Computed values

H-terminated Ge(111) (one H per top Ge) with 1.6 O per nm² adsorbed, periodic surface cell, 1.25 nm² in area | r²SCAN+rVV10 (remark: from a provisional projection) | average O–Ge ICOHP of added O atoms bonded to 1 Ge and 1 H -6.90 eV | ICOBI O–Ge bond order averaged over added O with 1 Ge and 1 H neighbors 0.80 | ⟨ICOHP⟩_O–H for added O bonded to 1 Ge and 1 H -9.14 eV | ⟨ICOBI⟩_O–H bond order for added O with 1 Ge and 1 H neighbours 0.81